Simulation summary

[r2SCAN+rVV10] tetragonal WNBr3 (No. 113): volume = 25 Å³/atom
[r2SCAN meta-GGA] rhombohedral B6P (boron subphosphide) (No. 166): density = 2.61 g/cm³, energy above competing phases = -187 meV/atom, cohesive energy = 6.12 eV/atom [observed: density 2.597 g/cm³ (boron carbide type, 300 K, X-ray)]